Task: estimate the PBEsol on r2SCAN geometries result for the recoil ejection of Br from the surface of Br-substituted a-HfO₂ that started with 6.7 OH per nm², with 0.8 Br per nm² replacing OH (topmost Br, bonded to 1 surface Hf atom, initial velocity along the outward normal, 1.19 nm² supercell, T = 0 K) (remark: not checked against measurements; a learned potential made the glass).
Answer: energy to remove a neutral Br atom to infinity without relaxation 5.33 eV